hydroxylated monoclinic (1̄11) ZrO₂ with surface densities of 2.3 × 10¹⁴ cm⁻² terminal OH, 2.3 × 10¹⁴ cm⁻² bridging OH and 2.3 × 10¹⁴ cm⁻² H₂O, surface O atom (bonded to H and Zr, and to Zn of the adsorbate; 0.3 Å below the adsorbate-free surface's top heavy atom) beside the adsorbed product of the step O-H* + ZnEt2 → O-ZnEt* + C2H6, coverage 0.75 per nm²
functional: r²SCAN+rVV10
remark: the product may have lower forms
d_O-H: 0.96 Å
d_O-Zr: 2.15 Å
d(O–Zn_ads): 1.97 Å

hydroxylated anatase TiO₂(001) at a terminal OH coverage of 4.7 nm⁻², O atom (in C4H13N2OTi; bonded to H and Ti; donating an H bond to O) of the adsorbed product of the step O-Ti(NMe2)3* + OH → O-Ti(NMe2)2(OH)* + NMe2 (earlier: Ti(NMe2)4 binds at O-H and loses NMe2 as HNMe2), coverage 0.78 per nm²
functional: r²SCAN+rVV10
remark: the real surface's full reconstruction is left out; the product may have lower forms
d_O-H: 0.97 Å
d_O-Ti: 1.79 Å
H···acceptor distance of the hydrogen bond donated to O: 1.90 Å
height relative to the topmost heavy atom of the surface before adsorption: 2.0 Å

bare amorphous HfO2, surface O atom (bonded to H and 2 Hf; donating an H bond to S; 0.4 Å below the adsorbate-free surface's top heavy atom) beside reacted H2S (split into SH (on Hf) and H (on O)), coverage 0.84 per nm²
functional: r²SCAN+rVV10
remark: one small patch, and a learned potential made the glass; other products may be lower
d_O-H: 0.97 Å
shortest O–Hf bond length: 2.16 Å
largest bonded O–Hf distance: 2.18 Å
H···acceptor distance of the hydrogen bond donated to S: 2.64 Å

α-cristobalite SiO2(101) with 4.9 single silanols per nm², O atom (in CoHO2; bonded to H and O) of the adsorbed product of the step O-Co(C5H5)* + H2O2 → O-Co(OOH)* + CpH (earlier: CoCp2 binds at O-H and loses Cp as CpH), coverage 0.61 per nm²
functional: r²SCAN+rVV10
remark: the product may have lower forms
d_O-H: 0.97 Å
O–O bond length: 1.47 Å
height relative to the topmost heavy atom of the surface before adsorption: 0.7 Å

hydroxylated wurtzite ZnO(10-10), with 3.0 terminal OH, 3.0 bridging OH and 3.0 H2O per nm², surface O atom (bonded to H and Zn, and to Hf of the adsorbate; donating an H bond to O; level with the adsorbate-free surface's top heavy atom) beside reacted Hf(NMe2)4 (turned into C8H25HfN4 (with H from the slab, on O)), coverage 0.75 per nm²
functional: r²SCAN+rVV10
remark: other products may be lower
d_O-H: 1.02 Å
d_O-Zn: 1.99 Å
d(O–Hf_ads): 2.03 Å
H···acceptor distance of the hydrogen bond donated to O: 1.59 Å